DFT results

We ran r2SCAN+rVV10 on Au2SbAsTe2 (P21) and found that its net spin moment is 0.0 μB/atom.
We ran B3LYP on LiAl(CN2)2 (P42/nnm) and found that its net spin moment is 0.0 μB/atom.
When Al5InSb6 (#8) is calculated with r2SCAN+rVV10, the net spin moment is 0.0 μB/atom.
We ran HSE06 on Ta3CaON5 (#1) and found that its net spin moment is 0.0 μB/atom.